Formula & Symmetry & Case & Theory & Result \\
\hline
Pb4SnS3Se2 & Imm2 & -3% biaxial strain in the (100) plane, other dimensions held & SevenNet-l3i5 (machine-learned potential) & lowest optical phonon frequency at Γ (imaginary shown as negative) -87.26 cm-1 \\
TiB & Pnma & - & DFT-r2SCAN & electron-phonon interaction constant lambda 0.295; electron mean free path (EMFP) at room temperature 7.202 nm \\
Sc$_2$AlN$_3$ & P$\bar{3}$m1 & - & DFT-PBEsol & lowest optical phonon frequency at Γ (imaginary shown as negative) 187.1 cm-1; average lattice thermal conductivity at room temperature 24.60 W/m-K; κ$_L$ (⊥ c, 300 K) 25.10 W/m-K; phonon thermal conductivity along the c-axis at room temperature 23.58 W/m-K; orientation-averaged phonon thermal conductivity at room temperature for isotopically pure material 24.60 W/m-K \\
Rb$_3$SbTe$_3$ & R3m & - & DFT-HSE06 & m$_e$* 0.55 m_0 \\
CsKLi$_2$Te$_2$ & P4mm & - & DFT-PBEsol & length of lattice vector a 4.878 angstrom; unit-cell edge length c 8.109 angstrom; density 3.795 g cm⁻³; mean NN distance 3.098 angstrom \\
ScTlGeF$_6$ & P312 & - & DFT-r2SCAN & density 4.330 g cm⁻³; mean NN distance 2.139 angstrom; length of lattice vector a 5.811 angstrom; unit-cell edge length c 5.717 angstrom; avg. NN distance at the F site (2 neighbors) 2.136 angstrom \\
Sr3Sc2O6 & I4/mmm & on the lattice of Sr3Al2O6 & DFT-HSE06 & calculated E$_{gap}$ 4.0 eV \\
Cs$_2$PbCl$_2$At$_2$ & I4/mmm & at 6 GPa & DFT-PBEsol & calculated E$_g$ (direct) 1.670 eV \\
BeHF & I2$_1$2$_1$2$_1$ & -1% biaxial strain in the (100) plane & DFT-HSE06 & calculated E$_g$ (direct) 7.950 eV \\
HfSn3S7Se & R3m & - & DFT-HSE06 & calculated E$_g$ (direct) 1.580 eV \\
V$_2$Sn & I4/mmm & - & DFT-PBEsol & elastic Debye temperature θ$_D$ 427.9 K \\
MgYPd$_2$ & Fm$\bar{3}$m & - & DFT-HSE06 & DOS near E$_F$ (about ±0.2 eV) 0.377 states/eV per atom; Fermi-surface average of v$_F$ 9.273 10⁵ m/s \\